Computed values

compound & symmetry & method & result \\
\hline
AlInN2 & Cm & PET-OMAD-S (machine-learned potential) & incompressibility 161 GPa \\
TaWGe4 & P4/mmm & DFT (PBE) & near-Fermi-level density of states (DOS, window half-width ≈ 0.2 eV) 0.304 states/eV per atom \\